Calculated properties

amorphous In-Ga-Zn-O (In:Ga:Zn = 2:3:1), O vacancy (charge +1; the missing O was bonded to 2 In and 1 Ga; nearest metals Ga at 1.8 Å, In at 2.5 Å, In at 2.5 Å, Zn at 2.9 Å and Ga at 3.0 Å) | DFT-r2SCAN (remark: not checked against measurements; a learned potential made the glass; it may ionize in a larger cell; this form is never the stable one in HSE06) | standard deviation of the full EPR spectrum due to In, Ga and H hyperfine splittings 116.9 mT | second-moment width √M2 of the full In, Ga and H ESR hyperfine envelope omitting the nucleus with the largest share of M2 55.6 mT | normalized participation ratio of the spin density (~170-atom cell) 0.036
amorphous InGaZnO4 of low density (4.75 g/cm³), O vacancy (charge +1; the missing O was bonded to 2 In and 1 Ga; nearest metals Ga at 1.9 Å, In at 2.0 Å, In at 2.5 Å, Ga at 3.3 Å and In at 3.7 Å) | DFT-r2SCAN (remark: not checked against measurements; a learned potential made the glass; this form is never the stable one in HSE06) | standard deviation of the full EPR spectrum due to In, Ga and H hyperfine splittings 254.2 mT | second-moment width √M2 of the full In, Ga and H ESR hyperfine envelope omitting the nucleus with the largest share of M2 21.1 mT | normalized participation ratio of the spin density (~170-atom cell) 0.052
amorphous Ga-Zn mixed oxide with a molar Ga-to-Zn ratio of 5:1, O vacancy (charge +1; the missing O was bonded to 3 Ga and 1 Zn; nearest metals Ga at 1.6 Å, Zn at 2.2 Å, Ga at 2.5 Å, Ga at 2.5 Å and Ga at 3.2 Å) | DFT-r2SCAN (remark: not checked against measurements; a learned potential made the glass; this form is never the stable one in HSE06) | standard deviation of the full EPR spectrum due to In, Ga and H hyperfine splittings 135.3 mT | second-moment width √M2 of the full In, Ga and H ESR hyperfine envelope omitting the nucleus with the largest share of M2 6.3 mT | normalized participation ratio of the spin density (~170-atom cell) 0.024
amorphous Ga-Zn oxide (Ga:Zn = 1:5), O vacancy (charge +1; the missing O was bonded to 4 Zn; nearest metals Zn at 1.8 Å, Zn at 2.0 Å, Zn at 2.2 Å, Zn at 2.7 Å and Zn at 3.6 Å) | DFT-r2SCAN (remark: not checked against measurements; a learned potential made the glass; this form is never the stable one in HSE06) | standard deviation of the full EPR spectrum due to In, Ga and H hyperfine splittings 0.4 mT | second-moment width √M2 of the full In, Ga and H ESR hyperfine envelope omitting the nucleus with the largest share of M2 0.3 mT | normalized participation ratio of the spin density (~150-atom cell) 0.080
amorphous In-Ga-Zn-O (In:Ga:Zn = 1:3:6), O vacancy (charge +1; the missing O was bonded to 1 Ga and 3 Zn; nearest metals Zn at 2.1 Å, Zn at 2.2 Å, Zn at 2.5 Å, Ga at 2.5 Å and Ga at 3.1 Å) | HSE06 on r2SCAN geometries (remark: not checked against measurements; a learned potential made the glass; this form is never the stable one in HSE06) | standard deviation of the full EPR spectrum due to In, Ga and H hyperfine splittings 50.2 mT | second-moment width √M2 of the full In, Ga and H ESR hyperfine envelope omitting the nucleus with the largest share of M2 28.3 mT | normalized participation ratio of the spin density (~150-atom cell) 0.048
amorphous Ga-Zn oxide (Ga:Zn = 1:1), O vacancy (charge +1; the missing O was bonded to 2 Ga and 1 Zn; nearest metals Ga at 1.7 Å, Ga at 2.9 Å, Zn at 3.0 Å, Ga at 3.0 Å and Ga at 3.7 Å) | DFT-r2SCAN (remark: not checked against measurements; a learned potential made the glass; this form is never the stable one in HSE06) | standard deviation of the full EPR spectrum due to In, Ga and H hyperfine splittings 139.7 mT | second-moment width √M2 of the full In, Ga and H ESR hyperfine envelope omitting the nucleus with the largest share of M2 3.9 mT | normalized participation ratio of the spin density (~160-atom cell) 0.019
amorphous Ga-Zn oxide (Ga:Zn = 1:2), interstitial H (charge 0; as H on metal; nearest metals Zn at 1.7 Å, Zn at 1.9 Å, Ga at 2.9 Å, Zn at 3.6 Å and Ga at 3.7 Å) | LAK on r2SCAN geometries (remark: not checked against measurements; a learned potential made the glass; the structure isn't a minimum in HSE06; this form is never the stable one in HSE06) | standard deviation of the full EPR spectrum due to In, Ga and H hyperfine splittings 11.3 mT | second-moment width √M2 of the full In, Ga and H ESR hyperfine envelope omitting the nucleus with the largest share of M2 1.0 mT | normalized participation ratio of the spin density (~160-atom cell) 0.060
amorphous In-Ga-Zn-O (In:Ga:Zn = 3:1:2), interstitial H (charge 0; as H on metal; nearest metals Zn at 1.7 Å, In at 2.6 Å, In at 2.7 Å, Zn at 3.0 Å and Ga at 3.0 Å) | HSE06 on r2SCAN geometries (remark: not checked against measurements; a learned potential made the glass; the structure isn't a minimum in HSE06; this form is never the stable one in HSE06) | standard deviation of the full EPR spectrum due to In, Ga and H hyperfine splittings 21.8 mT | second-moment width √M2 of the full In, Ga and H ESR hyperfine envelope omitting the nucleus with the largest share of M2 10.3 mT | normalized participation ratio of the spin density (~170-atom cell) 0.030
amorphous In-Ga-Zn-O (In:Ga:Zn = 2:1:1), interstitial H (charge 0; as H on metal; nearest metals In at 1.9 Å, Ga at 2.5 Å, In at 3.0 Å, Zn at 3.2 Å and In at 3.3 Å) | DFT-r2SCAN (remark: not checked against measurements; a learned potential made the glass; the structure isn't a minimum in HSE06; this form is never the stable one in HSE06) | standard deviation of the full EPR spectrum due to In, Ga and H hyperfine splittings 59.6 mT | second-moment width √M2 of the full In, Ga and H ESR hyperfine envelope omitting the nucleus with the largest share of M2 15.8 mT | normalized participation ratio of the spin density (~170-atom cell) 0.057
amorphous In-Zn mixed oxide with a molar In-to-Zn ratio of 1:2, interstitial H (charge 0; as H on metal; nearest metals Zn at 1.7 Å, Zn at 1.8 Å, In at 2.8 Å, Zn at 2.9 Å and Zn at 3.3 Å) | LAK on r2SCAN geometries (remark: not checked against measurements; a learned potential made the glass; the structure isn't a minimum in HSE06; this form is never the stable one in HSE06) | standard deviation of the full EPR spectrum due to In, Ga and H hyperfine splittings 12.8 mT | second-moment width √M2 of the full In, Ga and H ESR hyperfine envelope omitting the nucleus with the largest share of M2 9.0 mT | normalized participation ratio of the spin density (~160-atom cell) 0.056
amorphous In-Zn oxide (In:Zn = 1:3), O vacancy (charge +1; the missing O was bonded to 1 In and 3 Zn; nearest metals Zn at 2.0 Å, Zn at 2.2 Å, In at 2.4 Å, Zn at 2.8 Å and Zn at 3.4 Å) | DFT-r2SCAN (remark: not checked against measurements; a learned potential made the glass; it may ionize in a larger cell; this form is never the stable one in HSE06) | standard deviation of the full EPR spectrum due to In, Ga and H hyperfine splittings 20.4 mT | second-moment width √M2 of the full In, Ga and H ESR hyperfine envelope omitting the nucleus with the largest share of M2 16.2 mT | normalized participation ratio of the spin density (~150-atom cell) 0.088
amorphous In-Ga oxide (In:Ga = 1:1), O vacancy (charge +1; the missing O was bonded to 3 In and 1 Ga; nearest metals Ga at 1.8 Å, In at 2.3 Å, In at 2.6 Å, In at 2.7 Å and Ga at 3.6 Å) | DFT-r2SCAN (remark: not checked against measurements; a learned potential made the glass; this form is never the stable one in HSE06) | standard deviation of the full EPR spectrum due to In, Ga and H hyperfine splittings 98.2 mT | second-moment width √M2 of the full In, Ga and H ESR hyperfine envelope omitting the nucleus with the largest share of M2 24.3 mT | normalized participation ratio of the spin density (~180-atom cell) 0.034
amorphous In-Ga-Zn-O (In:Ga:Zn = 1:2:1), interstitial H (charge 0; as H on metal; nearest metals Zn at 1.8 Å, Ga at 2.5 Å, Ga at 2.9 Å, Ga at 3.0 Å and Ga at 3.1 Å) | DFT-r2SCAN (remark: not checked against measurements; a learned potential made the glass; this form is never the stable one in HSE06) | standard deviation of the full EPR spectrum due to In, Ga and H hyperfine splittings 20.3 mT | second-moment width √M2 of the full In, Ga and H ESR hyperfine envelope omitting the nucleus with the largest share of M2 3.5 mT | normalized participation ratio of the spin density (~170-atom cell) 0.027
amorphous In-Ga-Zn oxide (In:Ga:Zn = 1:1:2), O vacancy (charge +1; the missing O was bonded to 1 In, 1 Ga and 1 Zn; nearest metals Ga at 1.6 Å, In at 2.0 Å, Zn at 2.4 Å, Zn at 3.2 Å and Zn at 3.3 Å) | DFT-r2SCAN (remark: not checked against measurements; a learned potential made the glass; this form is never the stable one in HSE06) | standard deviation of the full EPR spectrum due to In, Ga and H hyperfine splittings 102.5 mT | second-moment width √M2 of the full In, Ga and H ESR hyperfine envelope omitting the nucleus with the largest share of M2 69.2 mT | normalized participation ratio of the spin density (~160-atom cell) 0.042
amorphous In-Ga mixed oxide with a molar In-to-Ga ratio of 1:5, interstitial H (charge 0; as H on metal; nearest metals Ga at 2.2 Å, Ga at 2.9 Å, In at 3.1 Å, Ga at 3.3 Å and Ga at 3.3 Å) | HSE06 on r2SCAN geometries (remark: not checked against measurements; a learned potential made the glass; the structure isn't a minimum in HSE06; this form is never the stable one in HSE06) | standard deviation of the full EPR spectrum due to In, Ga and H hyperfine splittings 24.7 mT | second-moment width √M2 of the full In, Ga and H ESR hyperfine envelope omitting the nucleus with the largest share of M2 5.4 mT | normalized participation ratio of the spin density (~180-atom cell) 0.013
amorphous In-Ga-Zn-O (In:Ga:Zn = 1:1:4), O vacancy holding one H (charge 0; as H on metal; the missing O was bonded to 2 In and 2 Zn; nearest metals In at 1.9 Å, In at 2.2 Å, Zn at 2.3 Å, Zn at 2.5 Å and In at 3.5 Å) | LAK on r2SCAN geometries (remark: not checked against measurements; a learned potential made the glass; it may ionize in a larger cell; this form is never the stable one in HSE06) | standard deviation of the full EPR spectrum due to In, Ga and H hyperfine splittings 264.7 mT | second-moment width √M2 of the full In, Ga and H ESR hyperfine envelope omitting the nucleus with the largest share of M2 97.6 mT | normalized participation ratio of the spin density (~160-atom cell) 0.056